Simulation summary

CaPd2Al2 in I4/mmm was studied in r2SCAN meta-GGA, where its resistivity times mean free path along worst axis equals 27.8 ×10⁻¹⁶ Ω m².
Within r2SCAN+rVV10, 6H-CdI2 in P-3m1 is found to have an elastic constant (C11) of 45.2 GPa, an elastic constant (C12) of 17.4 GPa, an elastic constant (C13) of 8.5 GPa, an elastic constant (C33) of 22.7 GPa, an elastic constant (C44) of 5.8 GPa and an elastic constant (C14) of -0.3 GPa.